DFT results

r2SCAN+rVV10 on r2SCAN geometries predicts that cleavage fracture on a (0001) plane decorated with Fe_Ru substitutional defects in Ru (P6_3/mmc, #194) (3.95 Fe per nm² or 1 per 4 primitive cells of the plane, neutral cell, cut between atomic planes 2.13 Å apart) (remark: the same calculation in r2SCAN missed its lab check) has a change in relaxed ideal work of fracture per Fe atom (energy at the new surface minus that in the bulk, negative if embrittling) of -0.48 eV and a change in relaxed work of separation ΔW_sep/W_sep,0 relative to the pure crystal of -4.7 %.
HSE06 on r2SCAN geometries gives brittle cleavage on a (10-10) plane containing an interstitial iron layer in AlN (P6_3mc, #186) (wurtzite structure, 1.62 Fe per nm² or 1 per 4 primitive cells of the plane, neutral cell, cut between atomic planes 1.79 Å apart, with Al and N outermost on both sides) (remark: not checked against measurements; may depend on the slab's thickness) a change in relaxed ideal work of fracture per Fe atom (energy at the new surface minus that in the bulk, negative if embrittling) of -4.95 eV, a change in relaxed work of separation ΔW_sep/W_sep,0 relative to the pure crystal of -27.5 % and a Griffith work of fracture after relaxation (both fracture surfaces together) of 3.39 J m⁻².